Cd3HgZn2S6 (P3m1) / PET-OMat-S (machine-learned potential) (remark: without LO-TO splitting) / highest Γ-point phonon frequency 309 cm⁻¹
rock-salt MgSe (Fm-3m), -2% uniaxial strain along [111] / DFT-r2SCAN (remark: without LO-TO splitting) / highest Γ-point phonon frequency 190 cm⁻¹
ordered Cd0.25Hg0.25Zn0.5S (R3m), -3% uniaxial strain along [11-20] / Stillinger-Weber (force field) (remark: without LO-TO splitting) / highest Γ-point phonon frequency 457 cm⁻¹
Mg2Y (Fd-3m) / DFT-r2SCAN (remark: without LO-TO splitting) / highest Γ-point phonon frequency 340 cm⁻¹
ordered Sc0.875Ga0.125N (I4/mmm) / SevenNet-l3i5+D3(BJ) (machine-learned potential) (remark: without LO-TO splitting) / highest Γ-point phonon frequency 644 cm⁻¹
Ir2Cu3Al3 (P-62m) / SevenNet-l3i5 (machine-learned potential) (remark: without LO-TO splitting) / highest Γ-point phonon frequency 428 cm⁻¹
InAl3As2Sb2 (R3m) / PET-MAD-S 1.6 (machine-learned potential) (remark: without LO-TO splitting) / highest Γ-point phonon frequency 367 cm⁻¹
CaAu2P (Cm) / PET-OMat-S (machine-learned potential) (remark: without LO-TO splitting) / highest Γ-point phonon frequency 330 cm⁻¹
ordered CGe0.6Si0.4 (R3m) / SevenNet-0 (machine-learned potential) (remark: without LO-TO splitting) / highest Γ-point phonon frequency 1131 cm⁻¹
TiCu3 (Pm-3m) / DFT-PBEsol (remark: without LO-TO splitting) / highest Γ-point phonon frequency 238 cm⁻¹
B19 MoIr (Pmma), +2% biaxial strain in the (001) plane / DFT-r2SCAN (remark: doubtful: differences from other cells or methods may come from unequal k-meshes, smearings or other settings; without LO-TO splitting) / highest Γ-point phonon frequency 219 cm⁻¹
Sc3VO4Br4 (Fmm2), at 6 GPa / r2SCAN+D3(BJ) (remark: without LO-TO splitting) / highest Γ-point phonon frequency 702 cm⁻¹